Computed values

rev-vdW-DF2 gives the reaction Ru(tmm)(CO)3* → Ru(CO)3* + tmm* on Ru/Si-terminated CsCl-type RuSi(110) (tmm: trimethylenemethane) (remark: this method puts whole depositions too far uphill) a reaction energy E_rxn, non-interacting separate adsorbates of -2.02 eV.
HSE06-D3(BJ)//r2SCAN+rVV10 predicts that the reaction GeH3Cl(g) → GeH3* + Cl* (dissociative adsorption; the two halves go to facing atoms of two dimer rows) at whichever two nearby dimer atoms give the lowest path (bare Si and bare Si) on clean Si(001)-2×1 (2.36 nm² cell) (remark: r2SCAN+rVV10 missed its lab check on barriers; a state with two lone dangling bonds may have a lower, spin-polarized form; the saddle may be that of another motion) has a transition-state energy relative to the adsorbed state of 0.03 eV, a transition-state energy relative to the separated reactants of -0.75 eV, an activation energy of the reverse reaction of 1.75 eV and an overall energy barrier (largest rise from any state to a later one) of 0.03 eV.
RPBE on rescaled rev-vdW-DF2 geometries gives Cu_Ni in NiSi2(111) (Si-terminated, site depth 3.8 Å) (remark: the same calculation in rev-vdW-DF2 missed its lab check on pure metals) a substitution energy of Cu for Ni relative to solid Cu and ferromagnetic bulk Ni of 1.81 eV.
DD-RSH-CAM gives the Cu(Zr) defect in monoclinic ZrO2 [No. 14] a shortest Cu–O bond length, q = +3 of 1.76 Å, a Cu off-site displacement, q = +3 of 0.92 Å, a shortest Cu–O bond length, q = +1 of 1.91 Å, a Cu off-site displacement, q = +1 of 0.60 Å, a shortest Cu–O bond length, q = 0 of 1.88 Å and a Cu off-site displacement, q = 0 of 0.57 Å.
rev-vdW-DF2 predicts that the band of the antisymmetric C-H stretch of CH3 bonded to N (the 2nd highest in wavenumber of 3 such; one mode per cell) at the reacting site after the step N-H* + HfCp(NMe2)3 → N-Hf(C5H5)(NMe2)2* + HNMe2 on (0001) surface of β-Si3N4 bearing 6.0 NH2 and 6.0 NH per square nanometer (1.5 nm² supercell) (remark: such values missed their lab check in r2SCAN+rVV10; the product may have lower forms) has an ω_harm of 2983 1/cm.
B2GP-PLYP-D3(BJ)//ωB97X-D3(BJ) gives the gas-phase ion-pair formation e⁻ + Si(NMe2)2(OH) → Si(NMe2)(OH)⁺ + NMe2⁻ + e⁻ (remark: not checked against measurements) a thermodynamic threshold energy at 0 K of 9.56 eV.
HSE06 ΔSCF on r2SCAN+rVV10 geometries predicts that an N atom (in C4H14N3Sn; bonded to 2 H and Sn; accepting an H bond from O) of the adsorbed product of the step O-Sn(NMe2)3* + NH3 → O-Sn(NH2)(NMe2)2* + HNMe2 (earlier: Sn(NMe2)4 binds at O-H and loses NMe2 as HNMe2) on α-cristobalite SiO2 (101) with silanol number αOH = 4.9 nm⁻² (single silanols) (areal coverage of 0.61 per square nanometer) (remark: its lab check passed, but had no case like this; the product may have lower forms) has a N 1s binding energy (referenced to the vacuum level of the adsorbate-free surface, calibrated to one measured line) of 404.78 eV.
HSE06 on r2SCAN geometries predicts that an O atom (neighbours Ga at 1.83 Å (which has 3 O), Ga at 1.90 Å (4 O), Zn at 2.14 Å (5 O); 2.95 Å from the defect) at an O vacancy (charge +1; the missing O was bonded to 2 Ga and 1 Zn; nearest metals Ga at 1.9 Å, Zn at 1.9 Å, Ga at 2.5 Å, Zn at 3.0 Å and Ga at 3.4 Å) in amorphous Ga-Zn oxide (Ga:Zn = 1:1) (remark: a learned potential made the glass; this form is never the stable one in HSE06) has a l = 0 component of the spin population in the atom's PAW augmentation sphere of 0.005 electrons and a p-orbital spin population in the atom's PAW sphere of 0.066 electrons.